Computed values

the gas-phase dissociation InMe(AsH3)⁺ → In(AsH3) + CH3⁺ was studied in ωB97M-V//ωB97X-D3(BJ) (remark: not checked against measurements), where its dissociation energy at 0 K equals 5.16 eV.